Simulation summary

Crystal, Space group, Case, Method, Result, observed
h-MgO, P63/mmc, -, PBEsol on HSE06 bands+SOC, "spherically averaged electron mobility μ_n (300 K) 259.1 cm²/Vs; electron mobility (⊥ c, 300 K) 272.9 cm²/Vs; μ_e along c at 300 K 231.4 cm²/Vs", "MgO (rocksalt, Fm-3m): electron mobility 10 cm²/(V s) (300 K, Hall mobility)"
wurtzite zinc telluride, -, +3.6% shear deformation between [1-100] and [11-20], PBEsol on HSE06 bands+SOC, spherically averaged electron mobility μ_n (300 K) 1254 cm²/Vs; orientation-averaged mobility of holes at 300 K 182.6 cm²/Vs, "unstrained ZnTe (F-43m): electron mobility 0.033 m²/(V s), or 330 cm²/(V s) (298 K), hole mobility 100 cm²/(V s) (298 K)"